{"formula": "interstitial O2 in low-density a-InGaZnO4 (5.53 g/cm³)", "case": "at a site beside a void where it rests at charge 0 as a triplet O2 molecule, with O bonded to no metal, and O bonded to Zn at 2.28 Å, Fermi level at the conduction band minimum, against O2 gas", "xc": "HISS", "remark": "a learned potential made the glass; not checked against measurements, and a related check on crystals missed; without dispersion; one site in one model", "E^f (q = 0) [eV]": 0.54, "E^f (q = -1) [eV]": -0.77, "E^f (q = -2) [eV]": -1.22}
{"formula": "SiH2Cl adsorbed on Si-terminated tetragonal MoSi2(112) precovered with 4.0 N(CH3)2 per nm²", "case": "1.24 nm² cell", "xc": "optB88-vdW//rev-vdW-DF2", "remark": "the same calculation in rev-vdW-DF2 missed its lab check on clean surfaces", "formation energy taking SiH4(g), HCl(g) and H2(g) as reference states [eV]": -1.32}
{"formula": "CH3N(CH3)CH2CHN(CH3)CH3 adsorbed on the Ni(111) surface", "xc": "RPBE//rev-vdW-DF2", "remark": "the same calculation in rev-vdW-DF2 missed its lab check", "formation energy taking CH4(g), NH3(g) and H2(g) as reference states [eV]": 8.02}
{"formula": "cyclo[C(O)CH2CHCHCHCH2CH2CH] adsorbed on Cu(111)", "xc": "optB88-vdW//rev-vdW-DF2", "remark": "the same calculation in rev-vdW-DF2 missed its lab check", "formation energy taking H2O(g), CH4(g) and H2(g) as reference states [eV]": 8.51}